When one Pd atom on free-standing monolayer 1H-MoS2 with one S vacancy in the top face, under 2% biaxial tensile strain is calculated with HSE06+rVV10 on r2SCAN+rVV10 geometries (remark: the same calculation in r2SCAN+rVV10 missed its lab check), the E_ads at the most favorable site, referenced to the isolated atom, positive for binding is 4.30 eV, the energy at the top of the pass-through barrier, relative to the atom far from the sheet is 0.39 eV, the energy of the lowest-energy site referenced to the adatom on the pristine sheet is -2.03 eV and the energy at the through-sheet saddle point with respect to an adatom on the defect-free sheet is 2.66 eV. We ran PBEsol on rescaled r2SCAN geometries on the B_i–F_Cu defect pair in cubic Cu (space group Fm-3m) (108-atom host supercell, defects separated by 3.49 Å, no host atom adjacent to both, 6 copper atoms next to the boron) (remark: not checked against measurements; the lone B has another site of nearly the same energy; the interaction reaches far, so further shells and periodic images may matter) and found that its binding energy (positive for attraction) is 0.133 eV. We ran RPBE on r2SCAN+rVV10 geometries on one Y atom on free-standing monolayer 1H-MoS2 with a vacancy of one Mo and all its six S neighbours (remark: the same calculation in r2SCAN+rVV10 missed its lab check; the empty opening is metastable) and found that its E_ads at the most favorable site, referenced to the isolated atom, positive for binding is 7.17 eV, its energy at the top of the pass-through barrier, relative to the atom far from the sheet is -6.43 eV, its energy of the lowest-energy site referenced to the adatom on the pristine sheet is -5.37 eV and its energy at the through-sheet saddle point with respect to an adatom on the defect-free sheet is -4.63 eV. When single Cr adatom on a free-standing pristine InSe monolayer is calculated with rev-vdW-DF2 on r2SCAN+rVV10 geometries (remark: the same calculation in r2SCAN+rVV10 missed its lab check), the E_ads at the most favorable site, referenced to the isolated atom, positive for binding is 1.74 eV. We ran r2SCAN+rVV10 on one Fe atom on free-standing pristine monolayer 1T-HfSe2 (remark: this method missed its lab check) and found that its E_ads at the most favorable site, referenced to the isolated atom, positive for binding is 3.36 eV, its energy at the top of the pass-through barrier, relative to the atom far from the sheet is -1.14 eV, its relative energy of the deepest site (zero: Fe atom in its bulk) is 1.53 eV and its formation energy of the pass-through transition state, referenced to bulk Fe is 3.74 eV. We ran rev-vdW-DF2 on r2SCAN+rVV10 geometries on single Hf adatom on freestanding single-layer h-BN with an N-centred tetravacancy (central N and its three neighbours removed) (remark: the same calculation in r2SCAN+rVV10 missed its lab check) and found that its E_ads at the most favorable site, referenced to the isolated atom, positive for binding is 13.22 eV and its energy of the lowest-energy site referenced to the adatom on the pristine sheet is -12.44 eV. We ran rev-vdW-DF2 on r2SCAN+rVV10 geometries on W adatom on a free-standing 1H-MoSe2 monolayer containing a single top-layer Se vacancy (remark: the same calculation in r2SCAN+rVV10 missed its lab check; a lower state that displaces an atom of the sheet isn't counted) and found that its E_ads at the most favorable site, referenced to the isolated atom, positive for binding is 5.51 eV and its energy of the lowest-energy site referenced to the adatom on the pristine sheet is -3.77 eV. We ran r2SCAN+rVV10 on a single Fe adatom on suspended graphene with a tetravacancy made by removing one C atom and its three neighbours, each of its 6 edge atoms terminated by one H (remark: this method missed its lab check) and found that its E_ads at the most favorable site, referenced to the isolated atom, positive for binding is 1.82 eV, its energy at the top of the pass-through barrier, relative to the atom far from the sheet is -0.82 eV, its relative energy of the deepest site (zero: Fe atom in its bulk) is 3.07 eV, its formation energy of the pass-through transition state, referenced to bulk Fe is 4.07 eV, its energy of the lowest-energy site referenced to the adatom on the pristine sheet is -1.16 eV and its energy at the through-sheet saddle point with respect to an adatom on the defect-free sheet is -0.16 eV. When Au single atom + V_S(top) in free-standing 1T-TiS2 monolayer is calculated with rev-vdW-DF2 on r2SCAN+rVV10 geometries (remark: the same calculation in r2SCAN+rVV10 missed its lab check), the E_ads at the most favorable site, referenced to the isolated atom, positive for binding is 3.19 eV, the energy at the top of the pass-through barrier, relative to the atom far from the sheet is -0.62 eV, the energy of the lowest-energy site referenced to the adatom on the pristine sheet is -1.51 eV and the energy at the through-sheet saddle point with respect to an adatom on the defect-free sheet is 1.06 eV. We ran RPBE on rev-vdW-DF2 geometries on one Rh atom on a perfect, vacancy-free 1H-TaS2 ML sheet (freestanding) (remark: the same calculation in r2SCAN+rVV10 missed its lab check) and found that its E_ads at the most favorable site, referenced to the isolated atom, positive for binding is 3.95 eV and its energy at the top of the pass-through barrier, relative to the atom far from the sheet is -1.03 eV. We ran HSE06+rVV10 on r2SCAN+rVV10 geometries on lone copper adatom on suspended monolayer 1H-MoS2 with a molybdenum monovacancy (remark: the same calculation in r2SCAN+rVV10 missed its lab check) and found that its E_ads at the most favorable site, referenced to the isolated atom, positive for binding is 5.48 eV and its energy of the lowest-energy site referenced to the adatom on the pristine sheet is -4.11 eV. We ran RPBE on r2SCAN+rVV10 geometries on single Zn atom on free-standing monolayer 1H-MoSe2 with a V_MoSe6 vacancy complex (one Mo and its six Se neighbours missing) (remark: the same calculation in r2SCAN+rVV10 missed its lab check; the empty opening is metastable) and found that its E_ads at the most favorable site, referenced to the isolated atom, positive for binding is 2.63 eV and its energy of the lowest-energy site referenced to the adatom on the pristine sheet is -2.77 eV. When the C-O pair, with C interstitial and O substituting off-center for Ir, in cubic Ir (space group Fm-3m) (pair at 2.68 Å in a cell of 108 lattice sites, no bridging host atoms, 5 Ir in the first shell of C, 3 in that of O) is calculated with RPBE on rescaled r2SCAN geometries (remark: not checked against measurements; may include binding to the vacancy beside O; the interaction reaches far, so further shells and periodic images may matter), the binding energy (positive for attraction) is 1.004 eV. When an Re atom adsorbed on divacancy-defective free-standing graphene is calculated with HSE06+rVV10 on r2SCAN+rVV10 geometries (remark: the same calculation in r2SCAN+rVV10 missed its lab check; a second code binds it more weakly), the E_ads at the most favorable site, referenced to the isolated atom, positive for binding is 8.18 eV and the energy at the top of the pass-through barrier, relative to the atom far from the sheet is -6.70 eV. We ran rev-vdW-DF2 on r2SCAN+rVV10 geometries on single Sb atom on free-standing monolayer 1H-WS2 with a V_WS6 vacancy complex (one W and its six S neighbours missing) (remark: the same calculation in r2SCAN+rVV10 missed its lab check; the empty opening is metastable) and found that its E_ads at the most favorable site, referenced to the isolated atom, positive for binding is 7.26 eV and its energy of the lowest-energy site referenced to the adatom on the pristine sheet is -6.97 eV. We ran RPBE on r2SCAN+rVV10 geometries on one Li atom on suspended graphene with a H-saturated double vacancy, each of its 4 edge atoms bearing one H (remark: the same calculation in r2SCAN+rVV10 missed its lab check) and found that its E_ads at the most favorable site, referenced to the isolated atom, positive for binding is 1.11 eV, its energy at the top of the pass-through barrier, relative to the atom far from the sheet is -0.64 eV, its energy of the lowest-energy site referenced to the adatom on the pristine sheet is -0.08 eV and its energy at the through-sheet saddle point with respect to an adatom on the defect-free sheet is 0.39 eV.